r2SCAN predicts that the (11-20) surface of WCr3Al2C2 (P3m1) (7.2 Å film) (remark: doubtful) has a surface energy of 2.18 J/m2.